First-principles data

1. ScHf2Zr2AlN2 (space group P3m1): PBE+rVV10L (remark: doubtful: it includes the strain energy of another functional's geometry) ΔE_mix vs. P-6m2 ScHf4AlN2 and P-6m2 ScZr4AlN2 -1.472 meV/atom